Crystal & Symmetry & Functional & Result \\
\hline
SrCdHfSnO$_6$ & R3, #146 & HSE06 hybrid DFT & total magnetic moment per atom 0.0 μ_B/atom \\
Mg3SbN & Pm-3m & a calculation of effective masses (r2SCAN on HSE06's structure, without spin-orbit coupling) & avg. m$_h$* 0.38 m_e; electron density-of-states effective mass 0.50 m_e; effective electron mass m$_n$* in the direction of lowest mass 0.24 m_e; m*$_e$ along the heaviest axis 0.24 m_e; vertical energy gap from the conduction band edge to the next band up 1.65 eV; hole DOS mass 1.01 m_e \\